{"compound": "Au2GeS3", "space_group": "Cmc21, No. 36", "method": "GGA-PBEsol", "remark": "doubtful", "direction-averaged optical dielectric constant": 7.222, "orientationally averaged refractive index in the long-wavelength limit": 2.687}